DFT results

compound  space group  method  result
hexagonal Zr4C2SbTe  P-6m2  DFT-r2SCAN  mean Bader charge (Zr) 1.68 e; mean Bader charge (C) -2.22 e; mean Bader charge (Sb) -1.13 e; mean Bader charge (Te) -1.15 e
orthorhombic KNaMnH9  Pnma  DFT-r2SCAN  mean Bader charge (K) 0.84 e; mean Bader charge (Na) 0.87 e; mean Bader charge (Mn) 0.75 e; mean Bader charge (H) -0.27 e
orthorhombic K2LiInP2  Cmce  DFT-r2SCAN  mean Bader charge (K) 0.76 e; mean Bader charge (Li) 0.87 e; mean Bader charge (In) 0.74 e; mean Bader charge (P) -1.56 e
monoclinic Hf2Te  C2/m  DFT-r2SCAN  mean Bader charge (Hf) 0.60 e; mean Bader charge (Te) -1.21 e
K2Ba3I8  C2/m  r²SCAN+rVV10  mean Bader charge (K) 0.86 e; mean Bader charge (Ba) 1.50 e; mean Bader charge (I) -0.78 e
tetragonal Ti2IrAu  P4/mmm  DFT-r2SCAN  mean Bader charge (Ti) 1.41 e; mean Bader charge (Ir) -1.64 e; mean Bader charge (Au) -1.18 e
rhombohedral Sc4RuCu2Zn  R-3m  DFT-r2SCAN  mean Bader charge (Sc) 1.49 e; mean Bader charge (Ru) -2.09 e; mean Bader charge (Cu) -1.28 e; mean Bader charge (Zn) -1.30 e
TlCeCuS3  Cmcm  DFT-r2SCAN  mean Bader charge (Tl) 0.68 e; mean Bader charge (Ce) 1.92 e; mean Bader charge (Cu) 0.48 e; mean Bader charge (S) -1.03 e
monoclinic Sr8In2Sn  C2/m  DFT-r2SCAN  mean Bader charge (Sr) 1.10 e; mean Bader charge (In) -2.95 e; mean Bader charge (Sn) -2.90 e
trigonal SrMg2As2  P-3m1  r²SCAN+rVV10  mean Bader charge (Sr) 1.44 e; mean Bader charge (Mg) 1.59 e; mean Bader charge (As) -2.31 e
cubic Ni2PtSe4  Fd-3m  DFT-r2SCAN  mean Bader charge (Ni) 0.48 e; mean Bader charge (Pt) -0.07 e; mean Bader charge (Se) -0.22 e
PuPdIn  P63/mmc  DFT-r2SCAN  mean Bader charge (Pu) 0.94 e; mean Bader charge (Pd) -0.96 e; mean Bader charge (In) 0.02 e
rhombohedral Cs4TlCl6  R-3  r²SCAN+rVV10  mean Bader charge (Cs) 0.86 e; mean Bader charge (Tl) 1.02 e; mean Bader charge (Cl) -0.75 e
monoclinic Rb2KPuF6  C2/m  r²SCAN+U  mean Bader charge (Rb) 0.91 e; mean Bader charge (K) 0.89 e; mean Bader charge (Pu) 2.27 e; mean Bader charge (F) -0.83 e
monoclinic MnIrO6  C2  r²SCAN+rVV10  mean Bader charge (Mn) 2.01 e; mean Bader charge (Ir) 2.46 e; mean Bader charge (O) -0.74 e
Tl2InNpBr8  P2/m  r²SCAN+U  mean Bader charge (Tl) 0.72 e; mean Bader charge (In) 1.52 e; mean Bader charge (Np) 2.02 e; mean Bader charge (Br) -0.62 e
C8H17ClF2N3O2P  P-1  r²SCAN+rVV10  mean Bader charge (F) -0.67 e
Y6PtSe4  Cmcm  DFT-r2SCAN  mean Bader charge (Y) 1.59 e; mean Bader charge (Pt) -3.04 e; mean Bader charge (Se) -1.63 e
cubic Ra2LuPoO6  Fm-3m  DFT-r2SCAN  mean Bader charge (Ra) 1.62 e; mean Bader charge (Lu) 2.18 e; mean Bader charge (Po) 2.59 e; mean Bader charge (O) -1.34 e
monoclinic Mn2Al3Si2  Cm  DFT-r2SCAN  mean Bader charge (Mn) -0.96 e; mean Bader charge (Al) 0.95 e; mean Bader charge (Si) -0.46 e
hexagonal Gd3Pt5  P-62m  DFT-r2SCAN  mean Bader charge (Gd) 1.70 e; mean Bader charge (Pt) -1.02 e
tetragonal Ca2LaBi5  I4/mmm  r²SCAN+rVV10  mean Bader charge (Ca) 1.36 e; mean Bader charge (La) 1.45 e; mean Bader charge (Bi) -0.83 e
monoclinic K2TlCeCl6  P21/c  r²SCAN+U  mean Bader charge (K) 0.88 e; mean Bader charge (Tl) 0.76 e; mean Bader charge (Ce) 2.09 e; mean Bader charge (Cl) -0.77 e
monoclinic CuCr2O7·2H2O  P21/c  r²SCAN+U+rVV10  mean Bader charge (Cu) 1.36 e; mean Bader charge (Cr) 2.20 e; mean Bader charge (O) -0.93 e; mean Bader charge (H) 0.65 e
cubic Fr2Te  Fm-3m  r²SCAN+rVV10  mean Bader charge (Fr) 0.73 e; mean Bader charge (Te) -1.45 e
hexagonal Eu3Rh4Al12  P63/mmc  DFT-r2SCAN  mean Bader charge (Eu) 1.11 e; mean Bader charge (Rh) -3.91 e; mean Bader charge (Al) 1.03 e
YSc2Ru  Immm  DFT-r2SCAN  mean Bader charge (Y) 0.95 e; mean Bader charge (Sc) 0.98 e; mean Bader charge (Ru) -2.91 e
monoclinic LaPSe4  P21/m  r²SCAN+rVV10  mean Bader charge (La) 1.86 e; mean Bader charge (P) 0.51 e; mean Bader charge (Se) -0.59 e
tetragonal Ta2Nb5Ga  I4/mmm  DFT-r2SCAN  mean Bader charge (Ta) -0.09 e; mean Bader charge (Nb) 0.20 e; mean Bader charge (Ga) -0.81 e
Ag5(AsO4)Se  P4/nmm  DFT-r2SCAN  mean Bader charge (Ag) 0.48 e; mean Bader charge (As) 2.75 e; mean Bader charge (O) -1.19 e; mean Bader charge (Se) -0.39 e
tetragonal Tb5Ga3  I4/mcm  DFT-r2SCAN  mean Bader charge (Tb) 1.18 e; mean Bader charge (Ga) -1.97 e
NiIr2Te4  Fd-3m  DFT-r2SCAN  mean Bader charge (Ni) 0.01 e; mean Bader charge (Ir) -0.39 e; mean Bader charge (Te) 0.19 e